Computed values

## NaCo3(HAsO4)2(AsO4) in C2/c
r2SCAN+U results
elastic stiffness C44: 29.9 GPa
elastic stiffness C55: 48.9 GPa
elastic stiffness C66: 40.4 GPa
elastic stiffness C15: 9.4 GPa
elastic stiffness C25: 0.3 GPa
elastic stiffness C35: -8.8 GPa